First-principles data

formula & symmetry & theory & remark & result \\
\hline
KYCuBr6 & C2 & r2SCAN+U+rVV10 & - & mean K Bader volume 22.2 Å3; mean Y Bader volume 14.8 Å3; mean Cu Bader volume 12.4 Å3; mean Br Bader volume 39.7 Å3 \\
Pb3CrO6 & Cmc21 & r2SCAN+rVV10 & - & number of electrons in occupied 2p states per O atom 4.8; centre of gravity of the occupied O 2p states with respect to the top of the valence band -3.12 eV \\
Al2Cu4Mg3 & C2/m & DFT-r2SCAN & - & ε1 at 633 nm -15; ε2 at 633 nm 26 \\
BaSi6N8 & Imm2 & DFT-r2SCAN & - & electron effective mass 1.30 mₑ \\
Sn4V6YGe2 & P6/mmm & DFT-r2SCAN & - & interband contribution to ε2 at 0.5 eV 43; interband contribution to ε2 at 0.75 eV 31; interband contribution to ε2 at 1 eV 27; interband contribution to ε2 at 1.25 eV 23; interband contribution to ε2 at 1.5 eV 24; interband contribution to ε2 at 2 eV 21 \\
RhNb3Te6 & P6322 & DFT-r2SCAN & - & interband contribution to ε2 at 3 eV 15; interband contribution to ε2 at 5 eV 9.9 \\
CeSCl & Pbca & r2SCAN+rVV10 & - & volume 26.8 Å³/atom \\
Na2CS3 & C2/c & DFT-r2SCAN & - & VB1–VB2 splitting 0.18 eV \\
Ga3FeHf3Ge2 & P-62m & DFT-r2SCAN & - & volume 16.5 Å³/atom \\
Mg2Ra3Sb4 & C2/m & r2SCAN+rVV10 & - & ε1 at 633 nm 13; ε2 at 633 nm 4.1 \\
Bi3AmCe2 & P-3m1 & r2SCAN+rVV10 & - & reflectance dip wavelength 460 nm; reflectivity at the dip 35 % \\
Er2NdTl3S6 & C2/m & r2SCAN+rVV10 & 4f levels left out & energy above the ground-state hull 5 meV atom⁻¹; crystal density 6.84 g cm⁻³; DFT+SOC formation energy -1.680 eV atom⁻¹ \\
YbAs & Fm-3m & DFT-r2SCAN & - & average Bader charge of Yb 1.60 e; average Bader charge of As -1.60 e \\
ScIr2Zn & P4/mmm & DFT-r2SCAN & metallic, and in good metals electrons carry most of the heat & K/G 2.92; speed of sound (longitudinal) 4.59 km/s; transverse elastic wave velocity vt 2.22 km/s; average sound velocity 2.50 km/s; Debye temperature 302 K; κL,min 0.83 W m⁻¹ K⁻¹ \\
Co2CaAs2 & I4/mmm & DFT-r2SCAN & - & intensity reflection coefficient at 450 nm 36 %; intensity reflection coefficient at 550 nm 48 %; intensity reflection coefficient at 633 nm 50 %; intensity reflection coefficient at 650 nm 50 % \\
Al5NiMnZr & I4mm & DFT-r2SCAN & - & density of states at the Fermi level 0.57 per eV per atom \\